Computed values

## VFe4Rh in F-43m
r2SCAN results
reflectivity at 450 nm: 53 %
reflectivity at 550 nm: 59 %
reflectivity at 633 nm: 59 %
reflectivity at 650 nm: 60 %

## Mo4Ni2C in Fd-3m
r2SCAN results
reflectivity at 450 nm: 57 %
reflectivity at 550 nm: 60 %
reflectivity at 633 nm: 62 %
reflectivity at 650 nm: 63 %

## Pu2N2Te in I4/mmm
r2SCAN results
reflectivity at 450 nm: 32 %
reflectivity at 550 nm: 29 %
reflectivity at 633 nm: 30 %
reflectivity at 650 nm: 32 %

## CoZnGe in P42/mmc
r2SCAN results
reflectivity at 450 nm: 39 %
reflectivity at 550 nm: 35 %
reflectivity at 633 nm: 32 %
reflectivity at 650 nm: 33 %

## Hf6MoPd in I4/mmm
r2SCAN results
reflectivity at 450 nm: 54 %
reflectivity at 550 nm: 54 %
reflectivity at 633 nm: 54 %
reflectivity at 650 nm: 55 %

## La3Cu4Au2 in C2/m
r2SCAN results
reflectivity at 450 nm: 44 %
reflectivity at 550 nm: 52 %
reflectivity at 633 nm: 75 %
reflectivity at 650 nm: 77 %

## YPd3S4 in Pm-3n
r2SCAN results
reflectivity at 450 nm: 38 %
reflectivity at 550 nm: 38 %
reflectivity at 633 nm: 43 %
reflectivity at 650 nm: 42 %

## Sr4PtAu in P4/mmm
r2SCAN results
reflectivity at 450 nm: 51 %
reflectivity at 550 nm: 78 %
reflectivity at 633 nm: 69 %
reflectivity at 650 nm: 68 %

## Y2Ga3Al3 in Pmmm
r2SCAN results
reflectivity at 450 nm: 70 %
reflectivity at 550 nm: 69 %
reflectivity at 633 nm: 66 %
reflectivity at 650 nm: 65 %

## HfNiRuGa in F-43m
r2SCAN results
reflectivity at 450 nm: 47 %
reflectivity at 550 nm: 44 %
reflectivity at 633 nm: 46 %
reflectivity at 650 nm: 46 %

## hexagonal barium vanadium sulfide
r2SCAN results
reflectivity at 450 nm: 24 %
reflectivity at 550 nm: 27 %
reflectivity at 633 nm: 23 %
reflectivity at 650 nm: 22 %

## Rb2UPuSe6 in Fm-3m
r2SCAN+rVV10 results
reflectivity at 450 nm: 26 %
reflectivity at 550 nm: 22 %
reflectivity at 633 nm: 20 %
reflectivity at 650 nm: 20 %

## Y2Pd3GaAl4 in P-4m2
r2SCAN results
reflectivity at 450 nm: 44 %
reflectivity at 550 nm: 52 %
reflectivity at 633 nm: 66 %
reflectivity at 650 nm: 68 %

## V6SnP in Pm-3
r2SCAN results
reflectivity at 450 nm: 56 %
reflectivity at 550 nm: 58 %
reflectivity at 633 nm: 63 %
reflectivity at 650 nm: 63 %

## Ni9RuAl2 in P4/mmm
r2SCAN results
reflectivity at 450 nm: 63 %
reflectivity at 550 nm: 67 %
reflectivity at 633 nm: 69 %
reflectivity at 650 nm: 69 %

## ZrTiSe in P4/nmm
r2SCAN results
reflectivity at 450 nm: 44 %
reflectivity at 550 nm: 49 %
reflectivity at 633 nm: 48 %
reflectivity at 650 nm: 48 %

## CaAuGa3 in I4mm
r2SCAN results
reflectivity at 450 nm: 55 %
reflectivity at 550 nm: 62 %
reflectivity at 633 nm: 61 %
reflectivity at 650 nm: 59 %

## Rh5IrS8 in F-43m
r2SCAN results
reflectivity at 450 nm: 47 %
reflectivity at 550 nm: 48 %
reflectivity at 633 nm: 49 %
reflectivity at 650 nm: 48 %

## Ba3Ag9In2 in Immm
r2SCAN results
reflectivity at 450 nm: 63 %
reflectivity at 550 nm: 63 %
reflectivity at 633 nm: 65 %
reflectivity at 650 nm: 66 %

## Nb5Au2 in I4/mmm
r2SCAN results
reflectivity at 450 nm: 54 %
reflectivity at 550 nm: 56 %
reflectivity at 633 nm: 58 %
reflectivity at 650 nm: 58 %

## Mg2TiIr2 in Cmmm
r2SCAN results
reflectivity at 450 nm: 53 %
reflectivity at 550 nm: 58 %
reflectivity at 633 nm: 60 %
reflectivity at 650 nm: 60 %

## TiWC2 in R-3m
r2SCAN results
reflectivity at 450 nm: 38 %
reflectivity at 550 nm: 40 %
reflectivity at 633 nm: 47 %
reflectivity at 650 nm: 50 %

## Ca2BiAs2 in P4/mbm
r2SCAN+rVV10 results
reflectivity at 450 nm: 52 %
reflectivity at 550 nm: 46 %
reflectivity at 633 nm: 46 %
reflectivity at 650 nm: 45 %

## Sc2CrRu5B2 in P4/mbm
r2SCAN results
reflectivity at 450 nm: 56 %
reflectivity at 550 nm: 59 %
reflectivity at 633 nm: 61 %
reflectivity at 650 nm: 61 %

## NiPt2Zn4 in R-3m
r2SCAN results
reflectivity at 450 nm: 55 %
reflectivity at 550 nm: 59 %
reflectivity at 633 nm: 68 %
reflectivity at 650 nm: 69 %

## Sr2PtAg in Amm2
r2SCAN results
reflectivity at 450 nm: 43 %
reflectivity at 550 nm: 41 %
reflectivity at 633 nm: 53 %
reflectivity at 650 nm: 53 %

## SrPdAl6 in P4/mmm
r2SCAN results
reflectivity at 450 nm: 58 %
reflectivity at 550 nm: 55 %
reflectivity at 633 nm: 50 %
reflectivity at 650 nm: 50 %

## Sr2GeAsP in P21/m
r2SCAN+rVV10 results
reflectivity at 450 nm: 31 %
reflectivity at 550 nm: 35 %
reflectivity at 633 nm: 38 %
reflectivity at 650 nm: 39 %

## YPd5Al7 in Imm2
r2SCAN results
reflectivity at 450 nm: 46 %
reflectivity at 550 nm: 55 %
reflectivity at 633 nm: 60 %
reflectivity at 650 nm: 61 %

## Y2IrPtC in P4/mmm
r2SCAN results
reflectivity at 450 nm: 41 %
reflectivity at 550 nm: 47 %
reflectivity at 633 nm: 49 %
reflectivity at 650 nm: 49 %

## Ca2Pd7InP3 in I-4m2
r2SCAN results
reflectivity at 450 nm: 49 %
reflectivity at 550 nm: 54 %
reflectivity at 633 nm: 53 %
reflectivity at 650 nm: 53 %

## Pd6Ag2Sn in C2/m
r2SCAN results
reflectivity at 450 nm: 54 %
reflectivity at 550 nm: 61 %
reflectivity at 633 nm: 63 %
reflectivity at 650 nm: 63 %